We ran r²SCAN+rVV10 on AgAlS2 (110) (I-42d) on top of MgGeP2 (110) (I-42d) and found that its work of separation is 1.58 J m⁻², its minimum film–substrate interatomic distance is 2.32 Å and its interface dipole potential step is 0.28 eV.
When the HfAl3/ZnO (000-1) interface is calculated with r²SCAN, the interface energy per unit area is -2.77 J m⁻².